Within PBEsol, an uncharged 180° domain wall in an NbOI2-type monolayer of NbOClBr (Cl above, Br below) (started between two pairs of chains, two walls per 4 cells) (remark: not checked against measurements; the wall may be at a saddle, and functionals differ widely) is found to have a wall line energy γDW (negative values indicate a preference for stripes) of 0.25 meV/Å, a width of the domain wall from the steepest gradient between rows of 3.9 Å and a max. polar off-centering between DWs divided by the monodomain value of 1. Within r2SCAN+rVV10, an uncharged 180° domain wall in an SnS-type monolayer of PbGeS2 (Ge and S above, Pb and S below) (started on a row with a lower metal, two walls per 6 cells) (remark: not checked against measurements; the wall may be at a saddle, and functionals differ widely) is found to have a wall line energy γDW (negative values indicate a preference for stripes) of 70.62 meV/Å and a max. polar off-centering between DWs divided by the monodomain value of 1.03. an uncharged 180° domain wall in an SnS-type monolayer of Ge2STe (Ge and S above, Ge and Te below) (wall initially centred on an upper-metal row, two walls per 6-cell supercell) was studied in LDA (remark: not checked against measurements; the wall may be at a saddle, and functionals differ widely), where its wall line energy γDW (negative values indicate a preference for stripes) equals 53.96 meV/Å and its max. polar off-centering between DWs divided by the monodomain value equals 0.95. Within PBEsol, an uncharged 180° domain wall in an SnS-type monolayer of Ge2SSe (Ge and S above, Ge and Se below) (started between two rows, two walls per 10 cells) (remark: not checked against measurements; the wall may be at a saddle, and functionals differ widely) is found to have a wall line energy γDW (negative values indicate a preference for stripes) of 48.22 meV/Å, a width of the domain wall from the steepest gradient between rows of 6.1 Å and a max. polar off-centering between DWs divided by the monodomain value of 0.97.